Computed values

A surface O atom (bonded to 2 H and Hf; donating an H bond to O; 0.4 Å above the adsorbate-free surface's top heavy atom) beside reacted BuPO3H2 (split into C4H10O3P (on Hf) and H (on O)) on monoclinic HfO2(-111) hydroxylated to 2.3 bridged and 2.3 terminal OH groups/nm² (0.76 nm⁻² coverage) was studied in r2SCAN+rVV10 (remark: other products may be lower), where its d_min(O–H) equals 0.97 Å, its O-H bond length (max) equals 1.00 Å, its internuclear distance of the oxygen-hafnium bond equals 2.29 Å and its donated H-bond length (H···O) equals 1.68 Å. A surface O atom (bonded to 2 H and Al; donating an H bond to I; 0.1 Å below the adsorbate-free surface's top heavy atom) beside reacted HI (split into I (with no bond to the surface) and H (on O)) on a-Al2O3 (7.2 OH/nm²) (0.90 nm⁻² coverage) was studied in r2SCAN+rVV10 (remark: one small patch, and a learned potential made the glass; the surface is metastable, as it has a lower form; other products may be lower), where its d_min(O–H) equals 0.97 Å, its O-H bond length (max) equals 1.01 Å, its internuclear distance of the oxygen-aluminum bond equals 1.89 Å and its donated H-bond length (H···I) equals 2.27 Å.